DFT results

crystal; case; theory; remark; result
hydroxylated (101) surface of α-cristobalite SiO2, 4.9 OH nm⁻², all single silanols; "reaction O-Sn(NMe2)3* + H → O-Sn(NMe2)2(NMeCH2)* + H2 (hydrogen abstraction by a radical; following O-H* + Sn(NMe2)4 → O-Sn(NMe2)3* + HNMe2; the grafted Sn is bonded to one O of the surface), 1.63 nm² cell"; HSE06-D3(BJ)//r2SCAN+rVV10; not checked against measurements; "adsorption energy before reaction (negative if bound) 0.05 eV; reaction energy (from the separated reactants to the separated products) -0.49 eV; reaction energy (from the separated reactants to the adsorbed products, before desorption) -0.54 eV; desorption energy of the gaseous product 0.05 eV"
CCHCH(O)CHC adsorbed on Ir(111); -; rev-vdW-DF2; -; "net Bader charge on the adsorbate -1.04 e; work function change on adsorption (one adsorbate per 1.03 nm²) -0.54 eV; highest harmonic wavenumber of the adsorbate 3042 cm-1"